Simulation summary

Formula & Symmetry & Theory & Remark & Result \\
\hline
silver mercury lead telluride (Ag2HgPbTe4) & I-42m, tetragonal & hybrid DFT (HSE06) & - & volume 35 Å³/atom \\
HgBaAsH & P4/nmm, tetragonal & hybrid DFT (HSE06) & doubtful: it relaxed to a cell whose proportions differ from the given one's by over 8% & volume 23 Å³/atom \\
Ta-Rh compound TaRh & P4/mmm, tetragonal & PBEsol+SOC & - & volume 15 Å³/atom \\
ZnNi2Cu3 & P6/mmm & AM05 & - & density of states within about 0.2 eV of the Fermi level 0.484 states/eV per atom \\